First-principles data

- Tl9SbTe6 (I4), (101) surface: r2SCAN+rVV10 surface formation energy 0.32 J m⁻²
- La5Te7 (P-1), (12-1) surface: r2SCAN+rVV10 surface formation energy 0.47 J m⁻²
- TiTa4W3 (Pmmm), (001) surface: DFT-PBEsol surface formation energy 2.80 J m⁻²
- Ti2Nb2SiC3 (P6_3/mmc), (10-12) surface: DFT (r2SCAN) surface formation energy 2.38 J m⁻²
- CaNb2O6 (Pbcn), (110) surface: r2SCAN+rVV10 surface formation energy 1.20 J m⁻²
- C11b NbSi2 (I4/mmm), (102) surface: DFT (r2SCAN) surface formation energy 1.94 J m⁻²
- YHg (Pm-3m), (221) surface: r2SCAN+rVV10 surface formation energy 1.32 J m⁻²
- Mn3Pt (P6_3/mmc), (30-31) surface: DFT (r2SCAN) surface formation energy 1.68 J m⁻²
- Li4Pd3Ga (Immm), (001) surface: DFT (r2SCAN) surface formation energy 0.56 J m⁻²
- Cs3SnTe3 (C2/c), (111) surface: r2SCAN+rVV10 surface formation energy 0.25 J m⁻²
- RuSb (Pnma), (101) surface: r2SCAN+rVV10 surface formation energy 1.61 J m⁻²
- YAgSn (P63mc), (10-12) surface: r2SCAN+rVV10 surface formation energy 1.31 J m⁻²
- Zr2NiGe2 (C2/m), (10-1) surface, spin-paired calculation: DFT (LDA) surface formation energy 2.16 J m⁻²
- Cu2GeTe2Se (Imm2), (101) surface: r2SCAN+rVV10 surface formation energy 0.45 J m⁻²
- ordered GeTe0.5Se0.5 (R-3m), (01-12) surface: DFT (r2SCAN) (remark: perhaps lowered by a distortion) surface formation energy 0.17 J m⁻²
- ZrRhCu2 (I4/mmm), (114) surface: r2SCAN+rVV10 surface formation energy 2.32 J m⁻²
- Y3Zn4Si4 (Immm), (013) surface: DFT (r2SCAN) surface formation energy 0.94 J m⁻²
- BTe (R-3m), (0001) surface: r2SCAN+rVV10 surface formation energy 0.15 J m⁻²
- Ni8ZnSi2 (Immm), (112) surface, spin-paired calculation: DFT (r2SCAN) surface formation energy 2.21 J m⁻²
- In2(CN2)3 (R-3c), (10-11) surface: DFT (r2SCAN) surface formation energy 0.67 J m⁻²
- Ag2CdSiTe4 (I-42m), (103) surface: r2SCAN+rVV10 surface formation energy 0.44 J m⁻²
- Al3O3N (R-3m), (11-23) surface: DFT (r2SCAN) (remark: may be polar) surface formation energy 2.49 J m⁻²
- GdNiSb2 (P4/nmm), (201) surface: DFT (r2SCAN) surface formation energy 0.84 J m⁻²
- NdFe5Ga7 (Imm2), (011) surface: DFT (r2SCAN) surface formation energy 1.57 J m⁻²
- Pt2CdSb (Fm-3m), (310) surface: r2SCAN+rVV10 surface formation energy 0.76 J m⁻²
- Hf2Be2In (P4/mbm), (301) surface: DFT (r2SCAN) surface formation energy 2.18 J m⁻²
- Mn2Pd3 (I4/mmm), (105) surface: DFT (r2SCAN) surface formation energy 1.55 J m⁻²
- BiOS (Cmce), (401) surface: r2SCAN+rVV10 surface formation energy 0.51 J m⁻²
- La2Mo2O9 (P1), (001) surface: DFT (r2SCAN) surface formation energy 0.52 J m⁻²
- ScMgAl2 (P4/mmm), (101) surface: r2SCAN+rVV10 surface formation energy 1.63 J m⁻²
- 1T-SnSe2 (P-3m1), (0001) surface: r2SCAN+rVV10 surface formation energy 0.14 J m⁻²
- CaIrO3 (Cmcm), (011) surface: DFT (r2SCAN) surface formation energy 1.31 J m⁻²